B2GP-PLYP-D3(BJ)//ωB97X-D3(BJ) predicts that the gas-phase dissociative ionization e⁻ + PhCF3 → C7H5F2 (SMILES F[C](F)c1ccccc1) + F⁺ + 2 e⁻ (parent molecule: trifluoromethylbenzene) (remark: this method's mean absolute error is over its lab check's limit; spin-contaminated) has a thermochemical threshold Eth(0 K) of 22.52 eV.